In2AlP2As [Cm], at 2 GPa by LAK => theoretical band gap 1.87 eV
In2Ga5P6Sb [R3m] by DFT (PBEsol) => theoretical band gap 0.00 eV